Computed values

compound & symmetry & functional & volume [Å³/atom] \\
\hline
MgCuO2 & Amm2 & MACE-MPA-0 (machine-learned potential) & 11 \\